When a single Ir adatom at a B step (with a triangular microfacet) of Pt(111) is calculated with transition-state theory on PBEsol (remark: the same calculation in r2SCAN+rVV10 missed its lab check on barriers; functionals disagree on its spin), the rate constant k(25 °C) per path for descent of the step by hopping is 0.0077 s⁻¹, the rate constant k(100 °C) per path for descent of the step by hopping is 6.4 s⁻¹, the rate constant k(250 °C) per path for descent of the step by hopping is 14000 s⁻¹ and the rate constant k(400 °C) per path for descent of the step by hopping is 960000 s⁻¹.